DFT results

## dimerized Ge(100)-(2×1), θ(H) = 1 ML, one H on every dimer atom, reaction Ge-H* + SiH3(NiPr2) → Ge-NiPr2* + SiH4 (ligand's swap with surface hydrogen), lateral cell area of 1.28 nm²
rev-vdW-DF2//r2SCAN+rVV10 results
remark: not checked against measurements
adsorption energy before reaction (negative if bound): -0.44 eV
reaction energy (from the separated reactants to the separated products): 0.46 eV
reaction energy (from the separated reactants to the separated products, at the best site found): 0.09 eV
reaction energy (from the separated reactants to the adsorbed products, before desorption): 0.22 eV
desorption energy of the gaseous product: 0.24 eV

## α-cristobalite SiO2(101) with 4.9 single silanols per nm², reaction O-H* + In(acac)3 → O-In(acac)2* + Hacac (first ligand exchange), 1.63 nm² cell
r2SCAN+rVV10 results
remark: not checked against measurements
adsorption energy before reaction (negative if bound): -1.55 eV
reaction energy (from the separated reactants to the separated products): -0.49 eV
reaction energy (from the separated reactants to the separated products, at the best site found): -0.86 eV
reaction energy (from the separated reactants to the adsorbed products, before desorption): -1.51 eV
desorption energy of the gaseous product: 1.02 eV